{"formula": "cubic AgIn₅S₈", "sg": "F4̄3m", "case": "temperature: 600, bands: hse06, carriers: holes, doping: 19", "xc": "strained cells' stresses (r2SCAN)", "longitudinal modulus used as AMSET input [GPa]": 102}